Crystal	Symmetry	Case	Functional	Remark	Result
GeNiY2	#11	(010) surface plane, 6.1 Å slab	r2SCAN+rVV10	-	work function 3.37 eV
O4SnV	#65	-	SevenNet-0 (machine-learned potential)	-	volume 11.4 Å³ per atom
Bi3In3S8	#166	-	DFT (PBEsol)	-	density of states within about 0.4 eV of the Fermi level 0.235 states/eV per atom
Ag3Au4	#71	(110) surface plane, 11.7 Å slab	DFT (PBEsol)	-	work function 4.98 eV
FeLa2NaO6	#148	neutral iron-on-lanthanum antisite, 30-atom cell, chemical potentials of the pure elements	DFT (PBEsol)	-	formation energy 7.15 eV
L12 CrPt3	-	-	PBEsol+DMFT	-	largest lasting moment of a d shell in the paramagnet 3.506 μB; largest instantaneous moment of a d shell 3.755 μB
Hg2Mo2O7	#2	vanadium substituting for molybdenum (site 1 of 2), site fraction 1/8	r2SCAN meta-GGA	-	substitution energy 0.93 eV
TiRu2Pt2Al3	P4mm	Au substituting for Ru (next to 4 Al, 1 Pt, 5 Ru and 4 Ti), 1 in 8	DFT (PBEsol)	-	density of states within about 0.4 eV of the Fermi level 0.425 states/eV per atom
Ga3InS8Sr2	#16	-	r2SCAN meta-GGA	-	hole mass (harmonic mean over directions) 0.909 m_e; median energy of the optical transitions 6.609 eV; energy of mixing from SrIn2S4 and SrGa2S4 in the I422 structure 8.596 meV/atom
Al5NiPt3	#156	lead substituting for aluminum (site 4 of 5), site fraction 1/20	r2SCAN meta-GGA	-	substitution energy 1.79 eV
C2Hf4N3Zr	#12	(100) surface plane, 9.3 Å slab	DFT (PBEsol)	-	work function 3.85 eV
Ag7Cu	#123	(110) surface plane, 4.0 Å slab	DFT (PBEsol)	-	work function 4.58 eV
Mo2NbReS8	#44	neutral interstitial niobium, 24-atom cell, chemical potentials of the pure elements	HSE06+D3(BJ)	doubtful: it includes the strain energy of another functional's geometry	formation energy -0.19 eV
Se6SnVZr	#8	two-dimensional (2D) nanosheet, 2-layer	HSE06+D3(BJ)	doubtful: the cells may be in different spin or electronic states, so their differences needn't come from the stated change	magnetic moment 0.13 μB per atom
AgCoCu2	#160	(11-20) surface plane, 7.8 Å slab	HSE06 hybrid DFT	-	density of states within about 0.2 eV of the Fermi level 0.298 states/eV per atom; spin polarisation near the Fermi level -9.14 %; largest spin moment on one atom 2.083 μB
Pd4Au4Bi	I4/mmm	(100) surface, 8.7 Å film	vdW-DF-C09	-	density of states within about 0.2 eV of the Fermi level 0.484 states/eV per atom
GeRu2SiY	-	(100) surface slab, ~8 Å thick, outermost Ru replaced by Fe	DFT (PBEsol)	-	mean distance to the nearest neighbour 2.430 Å; height between the outermost atoms 6.460 Å; distance from a replaced site to the nearest atom of the rest of the film 2.244 Å
YZr2Pd9	P4/mmm	neutral Zr-on-Pd antisite (site 1 of 4), 24-atom cell	HISS	-	density of states within about 0.4 eV of the Fermi level 0.295 states/eV per atom
HfPdSi	P31m	-	HSE06 hybrid DFT	-	density of states within about 0.4 eV of the Fermi level 0.298 states/eV per atom
AlIrTh	#157	iron substituting for iridium (next to 3 Al and 6 Th), site fraction 1/9	DFT (PBEsol)	-	substitution energy 1.84 eV
In5Pt	#140	-	HSE06 hybrid DFT	doubtful: it includes the strain energy of another functional's geometry	formation energy -0.28 eV per atom
AlAs4BGa2	#160	neutral vacant boron site, simulation box of 72 atoms	r2SCAN+rVV10	-	calculated widest gap near the Fermi level 0.334 eV; calculated gap between filled and empty levels 0.000 eV
TiMoC	I41md	(110) surface, 4.5 Å film	HSE06 hybrid DFT	doubtful: it includes the strain energy of another functional's geometry	surface energy 2.88 J/m²
Cs3K3S2Se3Te	#146	-	r2SCAN meta-GGA	-	volume 40.5 Å³ per atom